K2TiBr4I2 [C2/m], Sc substituting for Ti, 1 in 4 by DFT-HSE06 → calculated max. energy gap near E_F 2.422 eV, calculated electronic gap between occupied and empty levels 0.000 eV
KAs [P212121], (001) surface, 11.5 Å film by DFT-HSE06 → electron affinity 0.89 eV
BiAu2AgCa4 [R-3m] by DFT-HSE06 → single-crystal elastic constant C33 43.02 GPa, single-crystal elastic constant C44 19.55 GPa, Ca4Ag3Bi–Ca4Au3Bi mixing energy (R-3m endmembers as reference) -9.218 meV atom⁻¹, Poisson's ratio (Hill) 0.305, longitudinal sound speed in the polycrystalline material 2.982 km s⁻¹, polycrystalline transverse sound velocity 1.579 km s⁻¹
Cr2RhN [P-6m2], neutral Cr-on-Rh antisite, 36-atom cell, from the pure elements by DFT-PBEsol → formation energy E_f 0.34 eV
Co6Ti5Sc(001) surface [Immm], film 12.6 angstroms in thickness by DFT-r2SCAN (remark: doubtful) → magnetic moment 0.24 μ_B/atom
Sn3CuPd4Sr2 [P-4m2], In_Pd (site 1 of 3), 1 of 16 replaced by r2SCAN+D3(BJ)-ATM → ΔE_sub 0.83 eV
AlGaAu2Y [P4/nmm], neutral v_Au (4-fold site), 30-atom supercell, elemental reference states by DFT-r2SCAN → formation energy E_f 1.18 eV
Bi2Pd5 [P-1], neutral v_Pd (site 1 of 4), Bi-rich limit, 28-atom supercell by DFT-PBEsol → formation energy E_f 0.35 eV
RuSn [Pm-3m], neutral H interstitial, 32-atom cell, Sn-rich by SevenNet-l3i5 (machine-learned potential) → formation energy E_f 0.69 eV
Al4ZnGeN6 [Cm], neutral v_N (site 3 of 4), 36-atom simulation cell by DFT-r2SCAN → total magnetization of the cell 1 μ_B, maximum local spin moment 0.099 μ_B
MnCO3 [P2/c], neutral v_Mn, 40-atom simulation cell by DFT-HSE06 (remark: not the ground state) → calculated max. energy gap near E_F 3.269 eV, calculated electronic gap between occupied and empty levels 0.673 eV, total magnetization of the cell 33 μ_B, maximum local spin moment 4.484 μ_B
NiScC2, (100)-oriented film, around 8 angstroms thick, outermost nickel swapped out for copper by DFT-PBEsol → DOS near E_F (about ±0.2 eV) 0.547 states/eV per atom, spin polarisation of the electronic states near the Fermi level 21.79 %, maximum local spin moment 0.054 μ_B